Computed values

Compound & Symmetry & Case & Method & Remark & Formation energy [eV/atom] & observed \\
\hline
β-Ge3N4 & P63/m & - & GGA-PBE & doubtful: it includes the strain energy of another functional's geometry & 0.08 & Ge3N4 (phase not stated): formation enthalpy = -61.9 kJ/mol, or -0.0917 eV/atom (298 K) \\
LaSi$_2$NbO$_8$ & I-4m2 & - & r²SCAN & - & -3.02 & - \\
InGaSe$_2$ & P4/nbm & - & GGA-PBEsol & - & -0.39 & - \\
CrTaO$_4$ & Cmmm & - & GGA-PBE & - & -2.46 & - \\
B2 CoAl & - & - & PBE+D2 & doubtful: it includes the strain energy of another functional's geometry & -0.58 & formation enthalpy = -26.4 kcal/mol (298 K) \\
In$_4$AsSbP$_2$ & Amm2 & - & PET-OMat-S+D3(BJ) (machine-learned potential) & - & -0.11 & - \\
In$_9$Al$_2$GaSe$_{12}$ & P31m & - & MACE-MPA-0+D3(BJ) (machine-learned potential) & - & -0.53 & - \\
WTe$_2$ & Pmn2$_1$ & two-dimensional (2D) nanosheet, layer number N = 1 & GGA-PBE & doubtful: it includes the strain energy of another functional's geometry & -0.11 & - \\